DFT results

Q: What does r²SCAN+D4 give for the (0001) trigonal PtTe surface (P$\bar{3}$m1, #164)?
A: The work function Φ is 4.71 eV.

Task: estimate the HSE06, on the structure from r²SCAN+U, of the electrons alone, at long wavelengths result for V2WO6 (P42/mnm).
Answer: linear birefringence 0.017 and RI 2.478

Task: estimate the r²SCAN+rVV10 result for the (10$\bar{1}$7) rhombohedral La$_2$GeTe surface (R$\bar{3}$m, #166).
Answer: surface energy per unit area 0.88 J m⁻²

Task: estimate the r2SCAN result for trigonal PtYAsO$_6$ (P312, #149).
Answer: total magnetic moment per atom 0.00 Bohr magnetons per atom

Task: estimate the r2SCAN result for L10 CoNi (P4/mmm).
Answer: incompressibility 224 GPa

Q: What does r2SCAN give for rhombohedral InSc$_2$LiS$_4$ (R$\bar{3}$m, #166)?
A: The mean atomic volume is 20.2 Å³/atom.

Q: What does r2SCAN give for the (110) orthorhombic Ga$_2$SrBa$_4$Li$_2$P$_4$H$_2$S$_2$ surface (Imm2, #44)?
A: The surface energy per unit area is 0.78 J m⁻².

Task: estimate the r²SCAN+U result for tetragonal Rh$_2$AlFe$_2$LiO$_8$ (P4$_3$2$_1$2, #96) (temperature: 300, grain: 50) (remark: without scattering by spins).
Answer: lattice thermal conductivity along the most conductive direction at 300 K (BTE, r2SCAN+U) 21.77 W/mK, κ$_l$,avg (300 K, isotopically pure, BTE, r²SCAN+U) 21.87 W/mK, a-axis lattice thermal conductivity κ$_{lat}$ at 300 K (r2SCAN+U, phonon BTE) 21.77 W/mK, b-axis lattice thermal conductivity κ$_l$ at T = 300 K from Boltzmann transport theory at the r²SCAN+U level 21.77 W/mK and r²SCAN+U Boltzmann transport lattice thermal conductivity κ$_{lat}$ along [001] at 300 K 21.72 W/mK

Task: estimate the r2SCAN result for cubic AlCu$_2$Li (Fm$\bar{3}$m, #225).
Answer: incompressibility 99 GPa

Task: estimate the r²SCAN, of the electrons alone, at long wavelengths result for TlBiTe2 (R-3m).
Answer: linear birefringence 0.274 and RI 4.822

Q: What does r2SCAN give for rhombohedral SnY$_2$O$_2$S$_2$ (R$\bar{3}$m, #166)?
A: The mean atomic volume is 18.7 Å³/atom.

Task: estimate the HSE06 result for Ca6SiBi2 (P21/c).
Answer: calculated direct band gap 0.66 eV

Q: What does r2SCAN give for rhombohedral Ta$_3$N$_2$ (R$\bar{3}$c, #167)?
A: The mass density is 15.45 g/cm^3, the E$_{compound}$ − E$_{competing}$ phases is 101 meV atom⁻¹, the cohesion energy is 7.75 eV atom⁻¹ and the total DOS at the Fermi energy is 0.45 per eV per atom.

Q: What does r²SCAN+U give for Ni7O6(SeO4) (R-3m)?
A: The mass density is 6.05 g/cm^3 and the E$_{compound}$ − E$_{competing}$ phases is 61 meV atom⁻¹.

Q: What does r2SCAN give for trigonal BiSnAl$_3$KSb$_3$ (P3m1, #156)?
A: The modulus of rigidity is 21 GPa and the Young's modulus is 52 GPa.

Task: estimate the r²SCAN with the coupling to phonons result for Li3B4C4 (P2/m).
Answer: electronic specific heat coefficient γ calculated with r2SCAN 9.87 mJ/(mol K²)

Task: estimate the r2SCAN result for monoclinic Nb$_3$HoO$_6$ (Cm, #8) (ISPIN = 1).
Answer: mean atomic volume 12.8 Å³/atom

Task: estimate the r²SCAN+U result for tetragonal NiCs$_2$O$_2$ (I4/mmm, #139).
Answer: mean atomic volume 26.3 Å³/atom

Task: estimate the r²SCAN+rVV10 result for trigonal Sr$_2$K$_7$Te$_3$ (P$\bar{3}$m1, #164).
Answer: enthalpy of formation -0.89 eV atom⁻¹

Q: What does HSE06+D3 give for AuBeCuSiTe4 (I-4)?
A: The enthalpy of formation is -0.15 eV atom⁻¹.

Q: What does r²SCAN+U give for KBaFeWO5F (Imm2)?
A: The enthalpy of formation is -2.54 eV atom⁻¹.

Task: estimate the r2SCAN result for monoclinic Ni$_{19}$Li$_2$Si$_6$O$_{32}$ (C2/m, #12).
Answer: enthalpy of formation -1.79 eV atom⁻¹

Q: What does r²SCAN+rVV10 give for rhombohedral Bi$_2$Mg (R3m, #160) (ISPIN = 1)?
A: The mean atomic volume is 30.8 Å³/atom.

Q: What does r²SCAN+rVV10 give for orthorhombic potassium osmate(VI) (Amm2, #38)?
A: The mass density is 5.07 g/cm^3, the E$_{compound}$ − E$_{competing}$ phases is -19 meV atom⁻¹ and the cohesion energy is 4.72 eV atom⁻¹.